Relaxed structures from a DFT study of As on Pt's site at the coherent twin boundary on (111) in Pt (Fm-3m)

They can include metastable forms and reference structures, such as a clean host or a free molecule. Learned potentials proposed many of the starting structures, and made any amorphous part.

A guest at one site (AsPt191), relaxed in r2SCAN:
192
Lattice="8.3613 -4.8274 0 0 9.6548 0 0 0 36.4897" pbc="T T T"
Pt 5.558 -3.209 2.222
Pt 8.359 -3.218 2.244
Pt 1.39 -0.803 2.245
Pt 4.176 -0.8 2.235
Pt 6.963 -0.807 2.235
Pt 2.798 1.618 2.222
Pt 5.576 1.61 2.235
Pt 8.359 1.595 2.222
Pt 1.393 4.021 2.235
Pt 4.18 4.028 2.235
Pt 6.966 4.025 2.245
Pt 2.781 6.438 2.235
Pt 6.978 -4.029 4.516
Pt 2.783 -1.607 4.51
Pt 5.58 -1.613 4.509
Pt 8.359 -1.61 4.51
Pt 1.379 0.799 4.515
Pt 4.17 0.801 4.509
Pt 6.966 0.815 4.509
Pt 2.777 3.215 4.509
Pt 5.574 3.221 4.51
Pt 8.359 3.234 4.516
Pt 1.391 5.643 4.509
Pt 4.187 5.629 4.509
Pt 4.177 -2.411 6.775
Pt 6.97 -2.425 6.774
Pt 2.772 0.004 6.774
Pt 5.572 0.002 6.775
Pt 8.359 0 6.775
Pt 1.387 2.402 6.774
Pt 4.18 2.416 6.775
Pt 6.975 2.426 6.774
Pt 2.785 4.829 6.775
Pt 5.586 4.831 6.774
Pt 1.382 7.253 6.774
As 0.001 0.006 7.073
Pt 5.576 -3.218 9.083
Pt 8.36 -3.185 9.099
Pt 1.419 -0.818 9.098
Pt 4.188 -0.806 9.08
Pt 6.964 -0.793 9.08
Pt 2.782 1.609 9.083
Pt 5.566 1.605 9.08
Pt 8.36 1.615 9.082
Pt 1.394 4.034 9.08
Pt 4.17 4.022 9.08
Pt 6.94 4.01 9.097
Pt 2.793 6.432 9.08
Pt 8.359 -4.825 11.401
Pt 4.17 -2.407 11.388
Pt 6.959 -2.414 11.397
Pt 2.787 0.009 11.397
Pt 5.572 0.002 11.388
Pt 8.359 -0.008 11.388
Pt 1.399 2.414 11.397
Pt 4.187 2.421 11.388
Pt 6.971 2.411 11.396
Pt 2.785 4.829 11.388
Pt 5.571 4.836 11.396
Pt 1.387 7.238 11.396
Pt 6.963 -4.02 13.669
Pt 2.781 -1.605 13.664
Pt 5.565 -1.605 13.665
Pt 8.359 -1.612 13.664
Pt 1.394 0.808 13.669
Pt 4.184 0.811 13.664
Pt 6.968 0.8 13.664
Pt 2.792 3.222 13.665
Pt 5.577 3.223 13.664
Pt 8.359 3.217 13.669
Pt 1.39 5.627 13.664
Pt 4.174 5.639 13.664
Pt 5.57 -3.215 15.939
Pt 8.359 -3.217 15.939
Pt 1.391 -0.802 15.939
Pt 4.177 -0.801 15.937
Pt 6.965 -0.805 15.937
Pt 2.788 1.612 15.939
Pt 5.574 1.612 15.937
Pt 8.359 1.608 15.939
Pt 1.392 4.023 15.937
Pt 4.18 4.026 15.937
Pt 6.966 4.025 15.939
Pt 2.783 6.439 15.937
Pt 8.359 -4.826 18.214
Pt 4.178 -2.412 18.213
Pt 6.966 -2.412 18.212
Pt 2.785 0.002 18.212
Pt 5.572 0.002 18.212
Pt 8.359 0.001 18.213
Pt 1.392 2.416 18.212
Pt 4.179 2.416 18.213
Pt 6.965 2.415 18.212
Pt 2.785 4.829 18.212
Pt 5.572 4.829 18.212
Pt 1.392 7.243 18.212
Pt 6.966 -4.021 20.487
Pt 2.785 -1.607 20.488
Pt 5.572 -1.607 20.487
Pt 8.359 -1.608 20.488
Pt 1.391 0.806 20.487
Pt 4.178 0.806 20.487
Pt 6.965 0.806 20.487
Pt 2.785 3.22 20.487
Pt 5.572 3.22 20.487
Pt 8.359 3.22 20.487
Pt 1.392 5.634 20.487
Pt 4.179 5.634 20.487
Pt 5.572 -3.217 22.76
Pt 8.359 -3.216 22.761
Pt 1.392 -0.803 22.761
Pt 4.178 -0.803 22.76
Pt 6.965 -0.803 22.76
Pt 2.785 1.611 22.76
Pt 5.572 1.611 22.76
Pt 8.359 1.611 22.76
Pt 1.391 4.024 22.76
Pt 4.179 4.025 22.76
Pt 6.965 4.024 22.761
Pt 2.785 6.438 22.76
Pt 8.359 -4.826 25.032
Pt 4.178 -2.412 25.03
Pt 6.965 -2.412 25.031
Pt 2.784 0.002 25.031
Pt 5.572 0.002 25.029
Pt 8.359 0.001 25.03
Pt 1.391 2.415 25.031
Pt 4.178 2.415 25.03
Pt 6.966 2.415 25.031
Pt 2.785 4.829 25.029
Pt 5.572 4.829 25.031
Pt 1.391 7.243 25.031
Pt 6.964 -4.021 27.332
Pt 2.784 -1.607 27.331
Pt 5.572 -1.607 27.33
Pt 8.359 -1.608 27.331
Pt 1.392 0.807 27.332
Pt 4.178 0.806 27.33
Pt 6.965 0.806 27.33
Pt 2.785 3.22 27.33
Pt 5.572 3.22 27.331
Pt 8.359 3.219 27.332
Pt 1.391 5.633 27.33
Pt 4.178 5.633 27.33
Pt 8.359 -4.826 29.634
Pt 4.18 -2.413 29.629
Pt 6.966 -2.412 29.632
Pt 2.784 0.001 29.632
Pt 5.572 0.001 29.628
Pt 8.359 0.003 29.629
Pt 1.39 2.415 29.632
Pt 4.177 2.414 29.629
Pt 6.965 2.416 29.632
Pt 2.785 4.829 29.628
Pt 5.572 4.828 29.632
Pt 1.391 7.244 29.632
Pt 5.572 -3.217 31.9
Pt 8.359 -3.216 31.905
Pt 1.392 -0.804 31.905
Pt 4.179 -0.803 31.898
Pt 6.965 -0.803 31.898
Pt 2.784 1.61 31.9
Pt 5.571 1.61 31.898
Pt 8.359 1.611 31.9
Pt 1.391 4.025 31.898
Pt 4.178 4.024 31.898
Pt 6.964 4.024 31.905
Pt 2.785 6.438 31.898
Pt 6.966 -4.022 34.176
Pt 2.787 -1.609 34.176
Pt 5.574 -1.608 34.171
Pt 8.359 -1.606 34.176
Pt 1.391 0.806 34.176
Pt 4.177 0.804 34.171
Pt 6.964 0.808 34.171
Pt 2.783 3.22 34.171
Pt 5.57 3.219 34.176
Pt 8.359 3.22 34.176
Pt 1.392 5.635 34.171
Pt 4.179 5.632 34.171
Pt 4.172 -2.409 36.443
Pt 5.572 0.001 36.447
Pt 8.359 -0.006 36.443
Pt 4.184 2.418 36.442
Pt 2.785 4.829 36.447
Pt 8.359 -4.826 36.458
Pt 6.965 -2.415 36.45
Pt 2.783 0.003 36.45
Pt 1.392 2.412 36.45
Pt 6.968 2.416 36.45
Pt 5.574 4.831 36.45
Pt 1.388 7.243 36.45

A guest at one site (AsPt191), relaxed in r2SCAN:
192
Lattice="8.3613 -4.8274 0 0 9.6548 0 0 0 36.4897" pbc="T T T"
Pt 5.576 -3.22 2.237
Pt 1.389 -0.791 2.24
Pt 4.175 -0.802 2.236
Pt 6.97 -0.806 2.237
Pt 0.005 1.606 2.24
Pt 2.772 1.606 2.24
Pt 5.563 1.607 2.237
Pt 8.356 1.619 2.237
Pt 1.389 4.024 2.236
Pt 4.169 4.022 2.237
Pt 6.964 4.026 2.236
Pt 2.783 6.447 2.237
Pt 6.975 -4.016 4.503
Pt 2.773 -1.598 4.503
Pt 5.565 -1.604 4.509
Pt 8.359 -1.619 4.503
Pt 4.164 0.811 4.503
Pt 6.963 0.807 4.512
Pt 2.78 3.208 4.503
Pt 5.574 3.223 4.509
Pt 1.389 5.629 4.509
Pt 4.176 5.634 4.512
Pt 0.005 8.057 4.503
As 1.387 0.806 4.743
Pt 6.953 -2.405 6.782
Pt 2.79 -0.002 6.787
Pt 5.565 0.009 6.784
Pt 8.353 -0.005 6.784
Pt 1.389 2.425 6.787
Pt 4.186 2.422 6.782
Pt 6.971 2.416 6.784
Pt 2.786 4.823 6.784
Pt 5.573 4.837 6.784
Pt 8.348 4.825 6.788
Pt 1.389 7.231 6.782
Pt 4.168 7.244 6.784
Pt 8.358 -3.217 9.083
Pt 1.389 -0.8 9.083
Pt 4.2 -0.816 9.101
Pt 6.974 -0.803 9.092
Pt 2.78 1.61 9.083
Pt 5.563 1.603 9.092
Pt 8.352 1.621 9.092
Pt 4.165 4.024 9.092
Pt 6.938 4.011 9.101
Pt 1.389 4.053 9.101
Pt 2.787 6.449 9.092
Pt 5.576 6.43 9.092
Pt 6.965 -2.413 11.391
Pt 2.783 0.002 11.384
Pt 5.572 0.002 11.399
Pt 8.355 0.005 11.399
Pt 1.389 2.418 11.384
Pt 4.173 2.415 11.391
Pt 6.961 2.414 11.399
Pt 2.783 4.832 11.399
Pt 5.567 4.83 11.399
Pt 8.355 4.829 11.384
Pt 1.389 7.246 11.391
Pt 4.177 7.241 11.399
Pt 6.964 -4.021 13.662
Pt 2.782 -1.605 13.662
Pt 5.571 -1.608 13.666
Pt 8.357 -1.608 13.662
Pt 1.388 0.807 13.654
Pt 4.174 0.806 13.662
Pt 6.963 0.807 13.668
Pt 2.781 3.22 13.662
Pt 5.567 3.219 13.666
Pt 8.356 3.222 13.662
Pt 1.388 5.637 13.666
Pt 4.176 5.634 13.668
Pt 5.569 -3.216 15.937
Pt 8.357 -3.216 15.933
Pt 1.388 -0.802 15.933
Pt 4.175 -0.802 15.936
Pt 6.963 -0.803 15.937
Pt 2.781 1.611 15.933
Pt 5.569 1.611 15.937
Pt 8.356 1.611 15.937
Pt 1.388 4.024 15.936
Pt 4.175 4.025 15.937
Pt 6.963 4.025 15.936
Pt 2.782 6.439 15.937
Pt 8.356 -4.825 18.209
Pt 4.175 -2.412 18.211
Pt 6.963 -2.412 18.211
Pt 2.781 0.002 18.209
Pt 5.569 0.002 18.211
Pt 8.356 0.002 18.211
Pt 1.388 2.415 18.209
Pt 4.175 2.415 18.211
Pt 6.962 2.416 18.211
Pt 2.782 4.829 18.211
Pt 5.569 4.829 18.211
Pt 1.388 7.244 18.211
Pt 2.782 -1.607 20.485
Pt 5.569 -1.607 20.486
Pt 8.356 -1.607 20.485
Pt 1.388 0.807 20.485
Pt 4.175 0.806 20.485
Pt 6.962 0.807 20.486
Pt 2.781 3.22 20.485
Pt 5.568 3.22 20.486
Pt 8.356 3.22 20.485
Pt 1.388 5.634 20.486
Pt 4.175 5.634 20.486
Pt 6.962 5.634 20.485
Pt 8.356 -3.216 22.759
Pt 4.175 -0.803 22.759
Pt 6.963 -0.803 22.759
Pt 2.781 1.611 22.759
Pt 5.568 1.611 22.759
Pt 8.356 1.612 22.759
Pt 1.388 4.025 22.759
Pt 4.175 4.025 22.759
Pt 6.962 4.025 22.759
Pt 2.782 6.439 22.759
Pt 5.569 6.438 22.759
Pt 1.388 8.852 22.759
Pt 6.963 -2.412 25.029
Pt 2.782 0.002 25.029
Pt 5.569 0.002 25.029
Pt 8.356 0.002 25.029
Pt 1.388 2.416 25.029
Pt 4.174 2.415 25.029
Pt 6.962 2.416 25.029
Pt 2.781 4.829 25.029
Pt 5.569 4.829 25.029
Pt 8.355 4.829 25.029
Pt 1.388 7.244 25.029
Pt 4.175 7.243 25.029
Pt 2.782 -1.606 27.33
Pt 5.569 -1.608 27.328
Pt 8.356 -1.607 27.33
Pt 1.388 0.807 27.331
Pt 4.174 0.806 27.33
Pt 6.962 0.807 27.327
Pt 2.781 3.22 27.33
Pt 5.568 3.22 27.328
Pt 8.356 3.221 27.33
Pt 1.388 5.635 27.328
Pt 4.175 5.634 27.327
Pt 6.963 5.633 27.33
Pt 6.962 -2.412 29.629
Pt 2.783 0.001 29.633
Pt 5.569 0.002 29.628
Pt 8.356 0.002 29.628
Pt 1.388 2.417 29.633
Pt 4.175 2.416 29.629
Pt 6.962 2.416 29.628
Pt 2.782 4.83 29.628
Pt 5.568 4.829 29.628
Pt 8.355 4.829 29.633
Pt 1.388 7.243 29.629
Pt 4.175 7.243 29.628
Pt 8.356 -3.216 31.901
Pt 1.388 -0.802 31.901
Pt 4.176 -0.803 31.902
Pt 6.964 -0.802 31.897
Pt 2.781 1.611 31.901
Pt 5.568 1.61 31.897
Pt 8.355 1.613 31.897
Pt 1.388 4.026 31.902
Pt 4.174 4.025 31.897
Pt 6.961 4.024 31.902
Pt 2.783 6.44 31.897
Pt 5.57 6.437 31.897
Pt 6.965 -4.019 34.175
Pt 5.564 -1.604 34.167
Pt 8.356 -1.61 34.174
Pt 1.388 0.807 34.18
Pt 4.173 0.808 34.174
Pt 6.963 0.807 34.171
Pt 2.782 3.218 34.174
Pt 5.574 3.224 34.167
Pt 8.359 3.221 34.175
Pt 1.388 5.628 34.167
Pt 4.175 5.634 34.171
Pt 2.779 8.049 34.174
Pt 6.95 -2.404 36.437
Pt 5.568 0.006 36.449
Pt 8.354 -0.001 36.449
Pt 4.189 2.424 36.437
Pt 6.966 2.416 36.449
Pt 2.784 4.827 36.449
Pt 5.571 4.833 36.449
Pt 1.389 7.228 36.437
Pt 4.172 7.243 36.449
Pt 8.357 -4.825 36.458
Pt 2.782 0.003 36.458
Pt 1.389 2.415 36.458

A guest at one site (AsPt191), relaxed in r2SCAN:
192
Lattice="8.3613 -4.8274 0 0 9.6548 0 0 0 36.4897" pbc="T T T"
As 2.795 1.609 2.079
Pt 5.577 -3.216 2.24
Pt 1.4 -0.792 2.246
Pt 4.181 -0.792 2.246
Pt 6.974 -0.804 2.242
Pt 0.014 1.609 2.246
Pt 5.567 1.609 2.246
Pt 1.404 4.017 2.246
Pt 4.176 4.017 2.246
Pt 6.968 4.024 2.242
Pt 0.003 6.439 2.24
Pt 2.79 6.442 2.242
Pt 6.978 -4.015 4.515
Pt 2.79 -1.609 4.515
Pt 5.569 -1.603 4.515
Pt 1.406 0.813 4.507
Pt 4.174 0.813 4.507
Pt 6.964 0.812 4.515
Pt 0.002 3.221 4.515
Pt 2.79 3.209 4.507
Pt 5.579 3.222 4.515
Pt 1.396 5.625 4.515
Pt 4.185 5.625 4.515
Pt 0.011 8.051 4.515
Pt 4.185 -2.41 6.787
Pt 6.971 -2.413 6.787
Pt 2.79 0.002 6.778
Pt 5.587 -0.003 6.798
Pt 1.397 2.416 6.778
Pt 4.184 2.416 6.778
Pt 6.97 2.414 6.787
Pt 0.005 4.83 6.787
Pt 2.79 4.841 6.798
Pt 5.576 4.83 6.787
Pt 8.355 4.824 6.798
Pt 1.396 7.245 6.787
Pt 5.578 -3.216 9.088
Pt 1.395 -0.799 9.088
Pt 4.186 -0.799 9.088
Pt 6.977 -0.806 9.095
Pt 0.005 1.608 9.088
Pt 2.79 1.611 9.082
Pt 5.576 1.608 9.088
Pt 1.4 4.025 9.088
Pt 4.181 4.025 9.088
Pt 6.966 4.022 9.095
Pt 0.003 6.439 9.088
Pt 2.791 6.445 9.095
Pt 4.184 -2.41 11.39
Pt 6.972 -2.413 11.39
Pt 0.004 0.002 11.391
Pt 2.79 0.003 11.387
Pt 5.577 0.002 11.391
Pt 1.397 2.416 11.387
Pt 4.184 2.416 11.387
Pt 6.97 2.415 11.39
Pt 0.005 4.829 11.39
Pt 2.79 4.829 11.391
Pt 5.576 4.829 11.39
Pt 1.396 7.244 11.39
Pt 6.972 -4.02 13.659
Pt 2.79 -1.607 13.66
Pt 5.576 -1.607 13.659
Pt 1.398 0.807 13.659
Pt 4.183 0.807 13.659
Pt 6.971 0.808 13.659
Pt 0.003 3.221 13.66
Pt 2.79 3.22 13.659
Pt 5.578 3.221 13.66
Pt 1.396 5.633 13.659
Pt 4.185 5.633 13.659
Pt 0.005 8.048 13.659
Pt 5.578 -3.216 15.932
Pt 1.397 -0.803 15.933
Pt 4.184 -0.803 15.933
Pt 6.971 -0.802 15.932
Pt 0.004 1.611 15.933
Pt 2.791 1.611 15.933
Pt 5.578 1.611 15.933
Pt 1.397 4.025 15.933
Pt 4.184 4.025 15.933
Pt 6.972 4.025 15.932
Pt 0.003 6.439 15.932
Pt 2.791 6.438 15.932
Pt 4.184 -2.412 18.208
Pt 6.971 -2.412 18.208
Pt 0.004 0.002 18.208
Pt 2.791 0.002 18.208
Pt 5.578 0.002 18.208
Pt 1.397 2.416 18.208
Pt 4.184 2.416 18.208
Pt 6.971 2.415 18.208
Pt 0.004 4.83 18.208
Pt 2.791 4.829 18.208
Pt 5.578 4.83 18.208
Pt 1.397 7.243 18.208
Pt 6.971 -4.021 20.483
Pt 2.791 -1.607 20.483
Pt 5.578 -1.607 20.483
Pt 1.397 0.807 20.484
Pt 4.184 0.807 20.484
Pt 6.971 0.807 20.483
Pt 0.004 3.22 20.483
Pt 2.791 3.22 20.484
Pt 5.577 3.22 20.483
Pt 1.397 5.634 20.483
Pt 4.184 5.634 20.483
Pt 0.004 8.048 20.483
Pt 5.578 -3.216 22.756
Pt 1.397 -0.803 22.757
Pt 4.184 -0.803 22.757
Pt 6.971 -0.802 22.756
Pt 0.004 1.611 22.757
Pt 2.791 1.611 22.759
Pt 5.578 1.611 22.757
Pt 1.397 4.025 22.757
Pt 4.184 4.025 22.757
Pt 6.972 4.025 22.756
Pt 0.004 6.438 22.756
Pt 2.791 6.438 22.756
Pt 4.184 -2.412 25.025
Pt 6.971 -2.411 25.025
Pt 0.005 0.003 25.027
Pt 2.791 0.002 25.03
Pt 5.577 0.003 25.027
Pt 1.397 2.416 25.03
Pt 4.184 2.416 25.03
Pt 6.972 2.416 25.025
Pt 0.003 4.829 25.025
Pt 2.791 4.828 25.027
Pt 5.578 4.829 25.025
Pt 1.398 7.243 25.025
Pt 6.971 -4.02 27.325
Pt 2.791 -1.608 27.327
Pt 5.577 -1.608 27.325
Pt 1.396 0.806 27.331
Pt 4.185 0.806 27.331
Pt 6.972 0.807 27.325
Pt 0.003 3.221 27.327
Pt 2.791 3.221 27.331
Pt 5.579 3.221 27.327
Pt 1.396 5.634 27.325
Pt 4.185 5.634 27.325
Pt 0.004 8.047 27.325
Pt 4.185 -2.411 29.626
Pt 6.972 -2.412 29.626
Pt 0.005 0.003 29.627
Pt 2.791 0.002 29.63
Pt 5.576 0.003 29.627
Pt 1.397 2.416 29.63
Pt 4.184 2.416 29.63
Pt 6.971 2.415 29.626
Pt 0.004 4.829 29.626
Pt 2.791 4.827 29.627
Pt 5.577 4.829 29.626
Pt 1.397 7.244 29.626
Pt 5.578 -3.216 31.897
Pt 1.401 -0.804 31.9
Pt 4.18 -0.804 31.9
Pt 6.962 -0.797 31.889
Pt 0.005 1.615 31.9
Pt 2.791 1.611 31.905
Pt 5.577 1.615 31.9
Pt 1.394 4.022 31.9
Pt 4.187 4.022 31.9
Pt 6.981 4.03 31.889
Pt 0.004 6.439 31.897
Pt 2.791 6.428 31.889
Pt 6.971 -4.02 34.173
Pt 5.578 -1.608 34.173
Pt 8.356 -1.602 34.165
Pt 1.395 0.806 34.18
Pt 4.186 0.806 34.179
Pt 6.972 0.807 34.173
Pt 2.791 3.222 34.18
Pt 5.587 3.225 34.165
Pt 1.396 5.634 34.173
Pt 4.185 5.634 34.173
Pt 0.004 8.047 34.173
Pt 2.791 8.037 34.165
Pt 4.187 -2.404 36.453
Pt 6.977 -2.419 36.453
Pt 2.791 -0.001 36.456
Pt 5.587 -0.004 36.454
Pt 1.395 2.417 36.457
Pt 4.187 2.417 36.456
Pt 6.966 2.409 36.453
Pt 0.012 4.828 36.453
Pt 2.79 4.84 36.455
Pt 5.569 4.828 36.453
Pt 8.355 4.824 36.455
Pt 1.394 7.251 36.453

A guest at one site (AsPt191), relaxed in r2SCAN:
192
Lattice="8.3613 -4.8274 0 0 9.6548 0 0 0 36.4897" pbc="T T T"
As 8.351 4.829 0.122
Pt 5.565 -3.211 2.237
Pt 1.395 -0.804 2.232
Pt 4.175 -0.796 2.238
Pt 6.965 -0.812 2.238
Pt 0.001 1.613 2.234
Pt 2.797 1.616 2.236
Pt 5.584 1.612 2.238
Pt 1.398 4.015 2.238
Pt 4.187 4.031 2.239
Pt 6.966 4.023 2.236
Pt 0.001 6.427 2.237
Pt 2.778 6.44 2.238
Pt 6.966 -4.02 4.511
Pt 2.796 -1.612 4.524
Pt 5.574 -1.607 4.516
Pt 1.395 0.807 4.51
Pt 4.181 0.806 4.516
Pt 6.968 0.806 4.516
Pt 0 3.229 4.524
Pt 2.788 3.22 4.516
Pt 5.566 3.215 4.525
Pt 1.394 5.633 4.516
Pt 4.18 5.633 4.516
Pt 0.001 8.045 4.511
Pt 4.19 -2.417 6.796
Pt 6.972 -2.411 6.787
Pt 0 0.002 6.784
Pt 2.786 -0.003 6.787
Pt 5.574 0.002 6.789
Pt 1.39 2.416 6.787
Pt 4.171 2.41 6.796
Pt 6.965 2.418 6.787
Pt 0 4.84 6.796
Pt 2.787 4.829 6.789
Pt 5.575 4.825 6.787
Pt 1.397 7.246 6.787
Pt 5.574 -3.217 9.089
Pt 1.394 -0.803 9.088
Pt 4.181 -0.803 9.09
Pt 6.968 -0.803 9.09
Pt 0 1.611 9.088
Pt 2.787 1.61 9.089
Pt 5.574 1.61 9.09
Pt 1.394 4.025 9.09
Pt 4.18 4.024 9.09
Pt 6.968 4.024 9.089
Pt 0 6.438 9.089
Pt 2.787 6.438 9.09
Pt 4.179 -2.411 11.391
Pt 6.967 -2.413 11.389
Pt 0 0.002 11.389
Pt 2.787 0.003 11.389
Pt 5.574 0.002 11.39
Pt 1.395 2.414 11.389
Pt 4.183 2.416 11.391
Pt 6.969 2.415 11.389
Pt 0 4.827 11.391
Pt 2.787 4.829 11.39
Pt 5.575 4.83 11.389
Pt 1.393 7.242 11.389
Pt 6.968 -4.021 13.659
Pt 2.787 -1.607 13.66
Pt 5.575 -1.608 13.66
Pt 1.394 0.806 13.659
Pt 4.181 0.806 13.66
Pt 6.968 0.806 13.66
Pt 0 3.219 13.66
Pt 2.787 3.22 13.66
Pt 5.575 3.22 13.66
Pt 1.394 5.634 13.66
Pt 4.181 5.633 13.66
Pt 0 8.047 13.659
Pt 5.575 -3.217 15.933
Pt 1.394 -0.803 15.933
Pt 4.181 -0.803 15.933
Pt 6.968 -0.803 15.933
Pt 0.001 1.611 15.933
Pt 2.788 1.611 15.933
Pt 5.575 1.61 15.933
Pt 1.394 4.024 15.933
Pt 4.181 4.025 15.933
Pt 6.968 4.024 15.933
Pt 0.001 6.438 15.933
Pt 2.788 6.438 15.933
Pt 4.181 -2.412 18.208
Pt 6.969 -2.412 18.208
Pt 0.001 0.001 18.208
Pt 2.788 0.001 18.208
Pt 5.575 0.001 18.208
Pt 1.394 2.415 18.208
Pt 4.182 2.415 18.208
Pt 6.969 2.415 18.208
Pt 0.001 4.829 18.208
Pt 2.788 4.829 18.208
Pt 5.575 4.829 18.208
Pt 1.394 7.243 18.208
Pt 6.969 -4.021 20.484
Pt 2.788 -1.608 20.483
Pt 5.575 -1.608 20.483
Pt 1.395 0.806 20.484
Pt 4.182 0.806 20.483
Pt 6.969 0.806 20.483
Pt 0.001 3.22 20.483
Pt 2.788 3.22 20.483
Pt 5.575 3.22 20.483
Pt 1.395 5.633 20.483
Pt 4.182 5.633 20.483
Pt 0.001 8.047 20.484
Pt 5.576 -3.217 22.756
Pt 1.395 -0.803 22.757
Pt 4.182 -0.803 22.756
Pt 6.969 -0.804 22.756
Pt 0.001 1.61 22.757
Pt 2.788 1.61 22.756
Pt 5.576 1.611 22.756
Pt 1.395 4.024 22.756
Pt 4.182 4.024 22.756
Pt 6.969 4.024 22.757
Pt 0.001 6.438 22.756
Pt 2.788 6.438 22.756
Pt 4.184 -2.413 25.025
Pt 6.971 -2.412 25.028
Pt 0.002 0.001 25.028
Pt 2.788 0 25.028
Pt 5.576 0.001 25.025
Pt 1.394 2.415 25.028
Pt 4.181 2.414 25.025
Pt 6.969 2.416 25.028
Pt 0.002 4.831 25.025
Pt 2.789 4.829 25.025
Pt 5.576 4.827 25.028
Pt 1.396 7.244 25.028
Pt 6.97 -4.022 27.328
Pt 2.792 -1.61 27.329
Pt 5.577 -1.608 27.325
Pt 1.395 0.806 27.328
Pt 4.182 0.805 27.325
Pt 6.969 0.807 27.325
Pt 0.002 3.223 27.329
Pt 2.788 3.22 27.325
Pt 5.573 3.218 27.329
Pt 1.396 5.634 27.325
Pt 4.183 5.632 27.325
Pt 0.002 8.047 27.328
Pt 4.176 -2.409 29.622
Pt 6.969 -2.415 29.629
Pt 0.002 0.001 29.633
Pt 2.787 0.004 29.629
Pt 5.576 0.001 29.626
Pt 1.397 2.412 29.629
Pt 4.189 2.419 29.622
Pt 6.973 2.416 29.629
Pt 0.002 4.821 29.622
Pt 2.789 4.829 29.626
Pt 5.578 4.831 29.629
Pt 1.393 7.243 29.629
Pt 5.565 -3.211 31.888
Pt 1.395 -0.803 31.907
Pt 4.182 -0.801 31.899
Pt 6.968 -0.806 31.899
Pt 0.002 1.61 31.907
Pt 2.801 1.617 31.888
Pt 5.579 1.61 31.899
Pt 1.397 4.022 31.899
Pt 4.184 4.027 31.899
Pt 6.97 4.024 31.907
Pt 0.002 6.425 31.888
Pt 2.787 6.437 31.899
Pt 6.979 -4.027 34.18
Pt 2.79 -1.608 34.174
Pt 5.584 -1.611 34.175
Pt 1.387 0.801 34.18
Pt 4.176 0.801 34.175
Pt 6.969 0.814 34.175
Pt 0.002 3.22 34.174
Pt 2.782 3.216 34.174
Pt 5.575 3.219 34.174
Pt 1.397 5.641 34.175
Pt 4.189 5.628 34.175
Pt 0.002 8.057 34.18
Pt 4.179 -2.41 36.45
Pt 6.972 -2.422 36.445
Pt 2.778 0.004 36.444
Pt 1.392 2.404 36.445
Pt 4.185 2.417 36.45
Pt 6.977 2.423 36.445
Pt 0.001 4.825 36.45
Pt 5.586 4.832 36.445
Pt 1.388 7.25 36.445
Pt 5.576 0.002 36.452
Pt 2.788 4.829 36.452
